Simulation summary

crystal & space group & method & result \\
\hline
RbGd(SO4)2·H2O & P2_1/c & DFT (r2SCAN) & local magnetic moment on Gd 6.88 μ_B \\
K2InPuCl8 & P2/m & r2SCAN+rVV10 & local magnetic moment on Pu 4.68 μ_B \\
AgPbPuCl6 & P4_2nm & r2SCAN+rVV10 & local magnetic moment on Pu 4.71 μ_B \\
Sc6CoRh2 & Fmmm & DFT (r2SCAN) & local magnetic moment on Co 1.51 μ_B; local magnetic moment on Rh 0.32 μ_B \\
K2YUS4 & P2/m & r2SCAN+rVV10 & local magnetic moment on Y 0.04 μ_B; local magnetic moment on U 2.50 μ_B \\
MnVS4 & C2/m & r2SCAN+rVV10 & local magnetic moment on Mn 3.09 μ_B; local magnetic moment on V 1.18 μ_B \\
RhPt2Au & R-3m & DFT (r2SCAN) & local magnetic moment on Rh 1.26 μ_B; local magnetic moment on Pt 0.39 μ_B \\
CeMnO4 & I-4m2 & r2SCAN+U & local magnetic moment on Mn 2.79 μ_B \\
La2PuO6 & Immm & DFT (r2SCAN) & local magnetic moment on Pu 2.16 μ_B \\
Mg4NiO4(OH)2 & P-3m1 & r2SCAN+U+rVV10 & local magnetic moment on Ni 1.70 μ_B \\
Sr2ZnRuO6 & I4/m & DFT (r2SCAN) & local magnetic moment on Ru 1.08 μ_B \\
Ca3NbO6 & P2_1/c & DFT (r2SCAN) & local magnetic moment on Nb -0.03 μ_B \\
CsWF6 & C2/c & r2SCAN+U & local magnetic moment on W 0.44 μ_B \\
C9H14EuN3O10S3 & P-1 & r2SCAN+rVV10 & local magnetic moment on Eu 6.00 μ_B \\
La2CuIn & Fm-3m & DFT (r2SCAN) & local magnetic moment on La 0.06 μ_B \\
K2NiCrSe4 & Fddd & r2SCAN+rVV10 & local magnetic moment on Ni 1.00 μ_B; local magnetic moment on Cr -1.75 μ_B; local magnetic moment on Se 0.14 μ_B \\
EuCrOsO6 & P-31c & DFT (r2SCAN) & local magnetic moment on Eu 6.26 μ_B; local magnetic moment on Cr 2.15 μ_B; local magnetic moment on Os 1.01 μ_B; local magnetic moment on O 0.05 μ_B \\
Ra2La4CuPtO10 & Cmmm & DFT (r2SCAN) & local magnetic moment on Cu 0.61 μ_B \\
Ba5Cr3O12F & P6_3 & r2SCAN+U & local magnetic moment on Cr 0.77 μ_B \\
Sc4ZrCo5 & P4/mmm & DFT (r2SCAN) & local magnetic moment on Zr -0.32 μ_B \\
barium nitride (Ba3N2) & P-3m1 & r2SCAN+rVV10 & local magnetic moment on N 0.10 μ_B \\
Ba2IrN2 & I4/mmm & DFT (r2SCAN) & local magnetic moment on Ir 0.18 μ_B; local magnetic moment on N 0.06 μ_B \\
Ca3Gd2Sb3O14 & C2/m & DFT (r2SCAN) & local magnetic moment on Gd 6.80 μ_B \\
RbCuUSe4 & P2_1/m & r2SCAN+rVV10 & local magnetic moment on Cu -0.04 μ_B; local magnetic moment on U 1.68 μ_B \\
Ba2RhO4 & I4_1/acd & DFT (r2SCAN) & local magnetic moment on Rh 0.51 μ_B \\
CsRbV2Br8 & R-3 & r2SCAN+U+rVV10 & local magnetic moment on V 1.76 μ_B \\
C12H12CuN4O4 & C2/c & r2SCAN+rVV10 & local magnetic moment on Cu 0.67 μ_B \\
FePt3Zn & C2/c & DFT (r2SCAN) & local magnetic moment on Fe 3.40 μ_B \\
Ce6Os2Pb & C2/m & DFT (r2SCAN) & local magnetic moment on Os -0.12 μ_B; local magnetic moment on Pb -0.05 μ_B \\
FeCo5 & Cmmm & DFT (r2SCAN) & local magnetic moment on Fe 2.95 μ_B \\
Cr2VMoO6 & R3 & r2SCAN+U & local magnetic moment on V -1.55 μ_B; local magnetic moment on Mo -1.67 μ_B \\
Ba2CaCuNi2F14 & Cc & r2SCAN+U & local magnetic moment on Cu -1.14 μ_B \\